Calculated properties

Crystal; Symmetry; Case; Functional; Density of states within about 0.4 eV of the Fermi level [states/eV per atom]
Sc4As3Te; P63/mmc; bismuth substituting for arsenic (site 1 of 2), 16.7% Bi doping; AM05+SOC; 0.386
HfTa5N6; P-3m1; niobium substituting for hafnium, substitution level 1/4; r2SCAN meta-GGA; 0.268